DFT (r2SCAN) run on SrNa2P4O12 (No. 125) finished: magnetic moment per atom = 0.00 μB per atom
r2SCAN+rVV10 run on BiAs9Te6 (No. 160) finished: magnetic moment per atom = 0.00 μB per atom
DFT-PBE run on In3Sr5 (No. 140) finished: magnetic moment per atom = 0.00 μB per atom
PBEsol+DMFT at 600 K run on CrAl3O6 (No. 12), double counting: following, kelvin: 600 finished: magnetic-ion PDOS normalized to the total DOS at the poorer DMFT gap edge (0 when the gap is absent or determined by a wide band) = 80 %, DMFT average long-lived local moment per Cr atom = 3.0 μB
DFT (r2SCAN) run on Cu2SrO3 (No. 65) finished: density ρ = 5.51 g cm⁻³
DFT (r2SCAN) run on Lu3C4 (No. 123) finished: magnetic moment per atom = 0.00 μB per atom
DFT (r2SCAN) run on Au2Rb4Te (No. 139) finished: density ρ = 4.86 g cm⁻³, cohesive energy = 2.40 eV/atom
DFT-PBE run on L12 Cu3Pt finished: magnetic moment per atom = 0.00 μB per atom